Computed values

Calculations on CdIn4As4S (space group R3m) with r2SCAN+rVV10 yield an ab-plane hole mass of 0.42 m_e and a m*h,∥c of 14 m_e.
Calculations on BaMgO2 (space group P3121) with r2SCAN yield an ab-plane hole mass of 11 m_e and a m*h,∥c of 6.6 m_e.
With r2SCAN, we obtain for CsNpPuO6 (space group C2/m) an effective mass of holes at 2° to the a-axis of 3.8 m_e, a mh* along b of 5.0 m_e and an effective mass of holes at 2° to the ab-plane normal of 12 m_e.
With r2SCAN, we obtain for lead hydroxybromide (space group Pnma) a mh* along b of 1.3 m_e, a m*h,∥c of 1.6 m_e and an effective mass of holes in the a direction of 1.6 m_e.
Calculations on ScSeAt (space group Pmmn) with r2SCAN+rVV10 yield an effective mass of holes in the a direction of 0.17 m_e, a mh* along b of 0.75 m_e and a m*h,∥c of 1.0 m_e.
With r2SCAN, we obtain for strontium hexafluorogermanate (space group R-3) an ab-plane hole mass of 19 m_e and a m*h,∥c of 10 m_e.
Calculations on ZrTiI6 (space group C2/m) with r2SCAN+U+rVV10 yield an effective mass of holes in the a direction of 5.2 m_e, a mh* along b of 8.2 m_e and a m*h,∥c of 32 m_e.
Calculations on CuAuI2 (space group Pm) with r2SCAN+rVV10 yield a mh* along b of 0.22 m_e, an effective hole mass along a direction tilted 16° from the c axis of 0.91 m_e and an effective mass of holes at 16° to the bc-plane normal of 4.5 m_e.
With r2SCAN+rVV10, we obtain for Pt(NH3)2Cl2 (space group P-1) a m*h,∥c of 0.31 m_e.
With r2SCAN, we obtain for Rb3Ca2PaO6 (space group C2/m) a mh* along b of 3.1 m_e, an effective mass of holes at 11° to the ab-plane normal of 4.7 m_e and an effective mass of holes at 11° to the a-axis of 7.0 m_e.
Calculations on Ba2Ta3WO12 (space group R-3m) with r2SCAN+U yield an ab-plane hole mass of 16 m_e and a m*h,∥c of 30 m_e.
Calculations on Rb2HgSnSe4 (space group I-42m) with r2SCAN+rVV10 yield an ab-plane hole mass of 1.4 m_e and a m*h,∥c of 1.3 m_e.
With r2SCAN+U, we obtain for Pb3Mn3(TeO6)(PO4)2 (space group P321) an ab-plane hole mass of 3.9 m_e and a m*h,∥c of 5.7 m_e.
With r2SCAN+rVV10, we obtain for Zn5Te4Se (space group P3m1) an ab-plane hole mass of 0.56 m_e.
Calculations on Rb2ThBr2Cl4 (space group I4/mmm) with r2SCAN+rVV10 yield an ab-plane hole mass of 3.7 m_e and a m*h,∥c of 1.2 m_e.
Calculations on SrCa2V2O8 (space group R-3m) with r2SCAN yield an ab-plane hole mass of 1.9 m_e and a m*h,∥c of 12 m_e.
Calculations on Pr3Si2S8Cl (space group C2/c) with r2SCAN yield an effective mass of holes at 5° to the a-axis of 1.5 m_e, a mh* along b of 2.9 m_e and an effective mass of holes at 5° to the ab-plane normal of 4.8 m_e.
With r2SCAN, we obtain for KCuF5 (space group Immm) an effective mass of holes in the a direction of 0.21 m_e, a m*h,∥c of 16 m_e and a mh* along b of 28 m_e.
Calculations on BaBiMgF7 (space group P2_1/c) with r2SCAN yield a mh* along b of 4.2 m_e, an effective hole mass along a direction tilted 16° from the c axis of 4.6 m_e and an effective mass of holes at 16° to the bc-plane normal of 13 m_e.
Calculations on RbCaTiBr6 (space group C2/c) with r2SCAN+U+rVV10 yield an effective mass of holes at 5° to the a-axis of 5.7 m_e, a mh* along b of 15 m_e and an effective mass of holes at 5° to the ab-plane normal of 34 m_e.
With r2SCAN, we obtain for KSrScSi2O7 (space group P2_1/c) a mh* along b of 1.8 m_e, an effective mass of holes at 12° to the bc-plane normal of 2.1 m_e and an effective hole mass along a direction tilted 12° from the c axis of 5.6 m_e.
Calculations on Cs3AgTe2O8 (space group P-3m1) with r2SCAN yield an ab-plane hole mass of 4.8 m_e.
With r2SCAN+rVV10, we obtain for C20H13ClO2S (space group P-1) an effective hole mass along a direction tilted 3° from the c axis of 2.9 m_e, a hole effective mass along a direction 13° from [110] of 10 m_e and a hole effective mass along a direction 16° from [1−10] of 21 m_e.
Calculations on CuCr2O6 (space group P-1) with r2SCAN+U yield a hole effective mass along a direction 19° from [11−1] of 0.82 m_e, a hole effective mass along a direction 18° from [1−11] of 1.9 m_e and a hole effective mass along a direction 19° from [011] of 8.0 m_e.
Calculations on CaMnTi(PO4)3 (space group Cc) with r2SCAN+U yield an effective mass of holes at 5° to the bc-plane normal of 1.4 m_e, an effective hole mass along a direction tilted 5° from the c axis of 3.4 m_e and a mh* along b of 3.5 m_e.
Calculations on La2ONCl (space group C2/m) with r2SCAN yield a mh* along b of 0.99 m_e, an effective mass of holes in the a direction of 3.7 m_e and a hole effective mass mh* normal to the (001) plane of 15 m_e.
Calculations on Li3Tb2YSe6 (space group C2/m) with r2SCAN yield a hole effective mass mh* normal to the (001) plane of 0.35 m_e, an effective mass of holes in the a direction of 1.9 m_e and a mh* along b of 1.9 m_e.
Calculations on KHS2O7 (space group P21/c) with r2SCAN yield a hole effective mass along a direction 11° from [101] of 27 m_e.
Calculations on K6(SeO5)(SeO4) (space group P4_12_12) with r2SCAN yield a m*h,∥c of 28 m_e.
With r2SCAN+U, we obtain for KAgNi2F6 (space group P4/mmm) an ab-plane hole mass of 3.4 m_e.
With r2SCAN, we obtain for AcCuZnP2 (space group P3m1) an ab-plane hole mass of 0.32 m_e and a m*h,∥c of 0.71 m_e.
With r2SCAN, we obtain for SrAgCdF6 (space group C2) a [10−1] hole mass of 4.6 m_e.